Within MACE-MPA-0 (machine-learned potential), BaSr2Zr3O9 (P-3m1) (remark: without LO-TO splitting) is found to have a highest phonon wavenumber at q = 0 (without LO–TO splitting) of 780 cm^-1.